First-principles data

According to r2SCAN, ScMg3Ag2 in Pmc2_1 has an ω_p of 3.42 eV, an rms electron group velocity at E_F of 4.10 ×10⁵ m/s, an interconnect figure of merit ρλ of 18.9 ×10⁻¹⁶ Ω m², an ω_p,min of 2.51 eV, a plasma frequency along the direction where it is highest of 4.13 eV and an electrical resistivity times electron mean free path (ρ·λ) for transport along the best axis of 13.6 ×10⁻¹⁶ Ω m². According to r2SCAN, SrLaMg2Co in P4/mmm has an ω_p of 3.02 eV, an rms electron group velocity at E_F of 4.35 ×10⁵ m/s, an interconnect figure of merit ρλ of 25.1 ×10⁻¹⁶ Ω m², an ω_p,min of 2.46 eV, a plasma frequency along the direction where it is highest of 3.90 eV and an electrical resistivity times electron mean free path (ρ·λ) for transport along the best axis of 15.3 ×10⁻¹⁶ Ω m².